First-principles data

non-crystalline SiC hydrogenated to 42 at.% H (cell formula Si40C44H60), reaction Si-C + HBr → Si-Br + H-C of one molecule with one Si-C bond, at one 1.88 Å bond picked as typical, with the attacked Si bonded to 3 C and 1 Si, and the leaving C to 2 H and 2 Si at angles of 101°, 113° and 116° to the bond, in the product by r2SCAN+rVV10 (remark: the glass is a bond-switching model) -> internuclear distance r between the attacked silicon and the leaving carbon 4.07 Å, Si···Br separation of the attacked centre and the guest molecule's Br 2.30 Å, distance between the attacking molecule's bromine and the transferring hydrogen 2.58 Å, d(C_leaving–H_transferred) 1.08 Å